Calculated properties

[PET-OMAD-S (machine-learned potential)] ZrPtSn (F-43m): bulk modulus B0 = 132 GPa
[HSE06 hybrid DFT] GaAlAsSb (Pmc21), -0.5% biaxial strain in the (100) plane: length of lattice vector a = 4.192 Å, unit cell dimension b = 7.187 Å, lattice parameter c = 6.837 Å, ρ = 4.731 g/cm^3, avg. NN distance rNN = 2.511 Å, shortest bond length from Sb to its first coordination sphere = 2.630 Å
[CAM-B3LYP] orthorhombic LaO4Ta, uniaxial strain ∥ [010]: +1%: calculated lowest direct bandgap = 8.189 eV
[r2SCAN+SOC] PdPtZn8 (P4/m, no. 83): near-Fermi-level density of states (DOS, window half-width ≈ 0.2 eV) = 0.199 states/eV per atom
[PET-OMat-S (machine-learned potential)] Ni2SrZn3 (P6/mmm, no. 191): heat of formation = -0.2 eV/atom
[MS-PBEl] AlAs2Ga2N (Cm, no. 8): calculated energy gap = 0.0 eV
[PET-MAD-S 1.6 (machine-learned potential)] MoRu7 (Fmm2): heat of formation = 0.0 eV/atom
[evGW@r2SCAN] stannite-type CdCu2GeTe4: calculated lowest direct bandgap = 0.384 eV
[SCAN] Ga2MgSe4 (Fd-3m, no. 227) (remark: doubtful: it includes the strain energy of another functional's geometry): heat of formation = -0.7 eV/atom
[r2SCAN meta-GGA] CuIr2Sn (Fm-3m, no. 225): ρ = 15.84 g/cm^3, avg. NN distance rNN = 2.682 Å, length of lattice vector a = 6.194 Å, mean Sn-site bond distance (CN = 8) = 2.682 Å
[DD-r2SCANH] CdO (I4/m): calculated lowest direct bandgap = 2.191 eV; vs observed: CdO (Fm-3m): smallest direct gap = 2.29 eV (polycrystal, optical, degenerate n-type, annealed at 1000 C, Burstein-shifted, photocurrent spectroscopy)
[PET-MAD-S 1.6 (machine-learned potential)] Mg2YZn3 (P4/mmm, no. 123): elastic tensor component C44 = 43.90 GPa, Voigt-Reuss-Hill Poisson ratio ν_VRH = 0.279, longitudinal acoustic velocity (polycrystalline average) = 4.423 km/s, shear sound speed (polycrystalline) = 2.449 km/s, elastic-constant Debye temperature TD = 303.7 K
[r2SCAN meta-GGA] CdGeK2S4 (C2, no. 5): electron effective mass m* = 0.37 m0
[DFT (PBEsol)] OSrTeZn (Cmc21, no. 36): calculated energy gap = 1.8 eV
[WC] CaMg2O8P2 (P-3, no. 147): bulk modulus B0 = 90 GPa
[r2SCAN meta-GGA] ordered CdS0.75Se0.25 (P3m1, no. 156) (remark: without LO-TO splitting): highest optical phonon frequency at Γ = 292 1/cm